Computed values

A (101) film of Ga10PdLa2 (slab thickness of about 13 Å, indexed in the ordered cell, Ga atoms nearest the surface replaced with Al) was studied in PBEsol, where its DOS within ~0.2 eV of EF equals 0.332 states/eV per atom.